Calculated properties

Formula	Symmetry	Case	Method	Lowest optical phonon frequency at Γ (imaginary shown as negative) [cm^-1]
cubic lanthanum aluminum oxide	Pm-3m, no. 221	under +3.38% shear between [001] and [110]	PET-MAD-S 1.6 (machine-learned potential)	134.1
PbSrTi2O6	P4mm	-	DFT-r2SCAN	-71.26
hexagonal Pd₂AuNiGe₂	P-6m2, no. 187	-	MACE-MPA-0 (machine-learned potential)	-74.54
hexagonal RuCuGa₆	P-6m2, no. 187	-	PET-OMat-S (machine-learned potential)	40.29